DFT results

[DFT-PBEsol] SnSiO4 in F-43m, no. 216: computed electronic band gap = 2.79 eV
[HSE06@PBE] ZrHfGe2O8 in I-4, no. 82: computed electronic band gap = 5.89 eV
[DFT (LDA)] ZnAg in P-6m2, no. 187: computed electronic band gap = 0.00 eV; vs lab value: ZnAg (phase not stated): band gap = 0 eV (metallic, no gap)
[DFT-HSE06] Ta2TiHfO8 in C222, no. 21: computed electronic band gap = 0.00 eV
[PBEsol+SOC] GaAlN2 in P-6m2: computed electronic band gap = 2.12 eV
[HSE06@PBE] SnGe2SiO8 in C2, no. 5, +3% biaxial strain in the (100) plane: computed electronic band gap = 4.75 eV
[HSE06@PBE] AlGa2LuO6 in Cm, no. 8, +3% biaxial strain in the (001) plane, other dimensions held: computed electronic band gap = 3.82 eV
[HSE06@PBE] tetragonal HfSrO3 in I4/mcm, no. 140: computed electronic band gap = 5.95 eV; vs lab value: HfSrO3 (cubic perovskite, Pm-3m): band gap = 6.1 eV